{"compound": "indium(II) telluride", "system": "free-standing 2D crystal, bilayer, parallel stacking, Te over In", "method": "PBE+D3", "IP [eV]": 5.04}